PW6B95-D3(BJ)//ωB97X-D3(BJ) run on the reactant complex of the gas-phase protolysis Ti(N(CH3)2)4 + CH3CH(CH3)OH → Ti(CH3CH(CH3)O)(N(CH3)2)3 + HN(CH3)2, singlet (remark: not checked against measurements) finished: enthalpy at 298 K relative to the separated reactants = -28.7 kJ/mol
r2SCAN-D4//ωB97X-D3(BJ) run on reactant adduct in the vapor-phase protolysis step InCl3 + H2O2 → In(OOH)Cl2 + HCl, S = 0 (remark: not checked against measurements) finished: enthalpy at 298 K relative to the separated reactants = -76.6 kJ/mol
PBE0-D3(BJ)//ωB97X-D3(BJ) run on the product complex of the gas-phase ligand exchange Nb(CH3)2F3 + Al(CH3)3 → Nb(CH3)3F2 + Al(CH3)2F, singlet (remark: not checked against measurements) finished: enthalpy at 298 K relative to the separated reactants = -120.8 kJ/mol
PW6B95-D3(BJ)//ωB97X-D3(BJ) run on reactant adduct in the vapor-phase protolysis step NiCl2 + PH3 → Ni(PH2)Cl + HCl, triplet multiplicity (remark: not checked against measurements) finished: enthalpy at 298 K relative to the separated reactants = -79.9 kJ/mol